First-principles data

When the magnesium silver zirconium selenide MgAg₂ZrSe₄ (I4̄) (+3.6% biaxial strain in the (001) plane) is calculated with DFT (LDA), the effective mass of electrons is 0.71 mₑ.
When C₇H₄NiO₂S₇ (C2/c) is calculated with rVV10, the effective mass of electrons is 4.48 mₑ.
When the sodium calcium iridium hydride NaCaIrH₆ (P4/nmm) (-0.8% biaxial strain in the (001) plane) is calculated with DFT-r2SCAN, the effective mass of electrons is 0.54 mₑ.
When Zn2La3YO8 (Amm2) is calculated with DFT-PBEsol, the effective mass of electrons is 0.55 mₑ.